Calculated properties

[PBEsol on HSE06 geometries] hexagonal BN, B–O complex (B_N–O_N), at the measured lattice, charge 0, spin 1/2, about C1 symmetry, nucleus: B with 2 N at 1.45 Å and 1 B at 1.58 Å, 1.58 Å from the atom with the most spin: isotropic component of the boron-11 hyperfine interaction = -11.7 MHz, ¹¹B anisotropic hyperfine constant b (A∥ = a + 2b) = 4.07 MHz, ¹¹B nuclear quadrupole coupling eQV_zz/h = 4.20 MHz, integrated spin magnetization in the atom's Voronoi volume = 0.074 electrons